Computed values

Hf at the Σ5 (001) twist boundary in face-centred cubic Cu, one solute atom per 0.64 nm² by RPBE (remark: the same calculation in r2SCAN missed its lab check; may depend strongly on the coverage) → segregation energy at the most stable site, relative to a substitutional site in bulk Cu (negative = favorable segregation) -0.63 eV